First-principles data

crystal	system	method	remark	result
Si vacancy with added H near the interface of pseudomorphic Si0.75Ge0.25 on Si(001)	Si side of interface 1, d = 3.4 Å	TASK	one site in one model; one charge is only metastable; the same calculation in HSE06 missed its lab check	transition level above valence band of Si0.75Ge0.25 (+1/0) -0.20 eV; transition level above valence band of Si0.75Ge0.25 (-1/-2) 0.94 eV
vacancy on the Si site near the interface of HfO2/SiO2 on Si0.75Ge0.25(001) pseudomorphic to Si	at 7.3 Å into Si0.75Ge0.25 off interface 4, the Si0.75Ge0.25 (001) lower face bordering SiO2, with bonds to 1 Ge and 3 Si	HISS	one site in one model; a nearby site is lower; a lower state of another sort isn't counted; includes a wider rearrangement of the stack; the carrier is trapped on other atoms nearby; the same calculation in HSE06 missed its lab check	transition level above valence band of Si0.75Ge0.25 (+1/0) 0.08 eV
an O vacancy near the interface of SiO2 on relaxed Si0.75Ge0.25(001)	3.1 Å into the amorphous SiO2 from interface 1, at a site bonded to 2 Si	HISS	one site in one model; one charge is only metastable; not converged with the cell's size; the same calculation in HSE06 missed its lab check	transition level above valence band of Si0.75Ge0.25 (+2/+1) -0.34 eV; transition level above valence band of Si0.75Ge0.25 (+2/0) -1.34 eV